Formula & System & Method & Mean distance to the nearest neighbour [Å] & Height between the outermost atoms [Å] & Distance from a replaced site to the nearest atom of the rest of the film [Å] \\
\hline
titanium bismuth phosphide Ti$_{6}$Bi$_{2}$P & film with its surfaces parallel to the (10$\bar{1}$0) planes, about 12 Å thick (on the ordered crystal's own axes), with Ta for the outermost Ti & DFT (PBEsol) & 2.569 & 10.94 & 2.488 \\